Within PET-MAD-S 1.6 (machine-learned potential), InBPAs [Pmm2] (remark: without LO-TO splitting) is found to have an ω_max(Γ) of 619 cm^-1.
ecandrewsite (TiZnO₃) was studied in r2SCAN+D3(BJ)-ATM, where its volume equals 10.2 Å³/atom.
Mg₄BaGeSi₂ [P4/mmm] was studied in WC, where its volume equals 22.7 Å³/atom.
AlBP₂ [P4̄m2] (ε_biax = +0.5% in the (001) plane) was studied in TASK, where its computed band gap equals 1.33 eV.